monoclinic PdPtAs4 in P2_1/c, no. 14 | LDA | mixing enthalpy with respect to Pa-3 PtAs2 and Pa-3 PdAs2 0.813 meV per atom